DFT results

crystal & space group & system & theory & computed direct band gap [eV] & experiment \\
\hline
HfSi$_{3}$C$_{4}$ & P$\bar{4}$m2 & cell parameters taken from TiSi$_{3}$C$_{4}$ & PBEsol & 0.768 & - \\
indium sulfide InS & R$\bar{3}$m & - & B1WC & 1.591 & InS (β, orthorhombic): smallest direct gap = 2.58 eV \\
InAlAsSb & Pmm2 & uniaxially strained by +1.2% along [010] & r2SCAN & 0.545 & - \\
Ca$_{4}$GeS$_{5}$ & I4 & P = 2 GPa & PBEsol & 2.233 & - \\